Within r2SCAN+rVV10, Ba2SrPbS4 (Imma) is found to have an electron m* (∥ b) of 0.47 m₀, an effective mass of electrons along the crystallographic a axis of 0.53 m₀ and a conduction-band effective mass along c of 0.67 m₀.
GaLa<sub>2</sub>CaN (P4/mmm) was studied in r2SCAN+rVV10, where its C<sub>11</sub> equals 143 GPa, its C<sub>12</sub> equals 36.6 GPa, its C<sub>13</sub> equals 34.2 GPa, its C<sub>33</sub> equals 121 GPa, its C<sub>44</sub> equals 44.8 GPa and its C<sub>66</sub> equals 41.5 GPa.
Within DFT (r2SCAN), Ga<sub>6</sub>FeLa<sub>2</sub> (Fm-3m) is found to have an avg. Bader vol. (La) of 22.1 Å^3, an avg. Bader vol. (Fe) of 15.3 Å^3 and an avg. Bader vol. (Ga) of 20.2 Å^3.
Within DFT (r2SCAN), FeMnVSi (F-43m) is found to have a real permittivity ε′ at 633 nm of 39 and an imaginary permittivity ε″ at 633 nm of 45.
Within hybrid DFT (HSE06), C8H6N4O8 (P21/c) is found to have a computed minimum direct band gap of 4.86 eV and a computed E<sub>g</sub>^SOC of 4.84 eV.
Within DFT (r2SCAN), Cd<sub>2</sub>(BO<sub>3</sub>)(OH)·H<sub>2</sub>O (P1) is found to have an energy spacing of the two uppermost valence bands of 0.46 eV.
Within r2SCAN shifted to the HSE06 gap, strontium chromate (Cmcm) is found to have a threshold energy for direct absorption of 1 per micrometer of 4.06 eV, a computed absorption onset energy minus bandgap of 0.16 eV, a threshold energy for direct absorption of 10 per micrometer of 4.30 eV, an absorption coefficient at 589 nm from direct transitions of 0.00 per μm and a photovoltaic efficiency limit of a 0.5 μm film from direct optical transitions of 0.0 %.
Within DFT (r2SCAN), LaMnGa6 (P4/mmm) is found to have a 5d orbital population per La atom (occupied states) of 2.1, a band center ε_5d − E<sub>F</sub> of occupied La states of -2.71 eV, a 4f orbital population per La atom (occupied states) of 0.2, a band center ε_4f − E<sub>F</sub> of occupied La states of -1.45 eV, a 3d orbital population per Mn atom (occupied states) of 5.7 and a band center ε_3d − E<sub>F</sub> of occupied Mn states of -2.66 eV.